Ba2CoMoO6 [Fm-3m] was studied in r2SCAN+U, where its mean spins with what they induce (Co) equals 3 μB.
AgIrLa2 [Pnma] was studied in r2SCAN, where its permittivity at 633 nm (ε1) equals 1.2 and its permittivity at 633 nm (ε2) equals 17.
Within r2SCAN, Hf2TiAgN [P4/mmm] is found to have a nearest neighbours (Ti–N) of 2.05 Å, a nearest neighbours (Hf–N) of 2.21 Å and a nearest neighbours (Hf–Ag) of 3.02 Å.
PdSi2Y [Cmcm] was studied in r2SCAN, where its nearest neighbours (Pd–Si) equals 2.38 Å, its nearest neighbours (Si–Si) equals 2.38 Å and its nearest neighbours (Y–Si) equals 3.08 Å.